Calculated properties

We ran PBEsol on Mn<sub>4</sub>Al<sub>3</sub>Si (P4/mmm) (biaxial ε<sub>∥</sub> = +0.75%, (001) plane) and found that its lattice strain Δd/d<sub>0</sub> of the (001) planes is -1.198 %.

We ran r2SCAN on Mg<sub>2</sub>CdZnO<sub>4</sub> (P4mm) (biaxial ε<sub>∥</sub> = -3%, (001) plane) and found that its lattice strain Δd/d<sub>0</sub> of the (001) planes is 6.452 %.

When AgCd2AlTe4 (I-42m) (-1.5% biaxial strain in the (001) plane) is calculated with HSE06, the lattice strain Δd/d<sub>0</sub> of the (001) planes is 1.932 %.

We ran r2SCAN on BaWSe<sub>4</sub> (I4<sub>1</sub>/amd) (biaxial ε<sub>∥</sub> = -1%, (001) plane) and found that its lattice strain Δd/d<sub>0</sub> of the (001) planes is 0.440 %.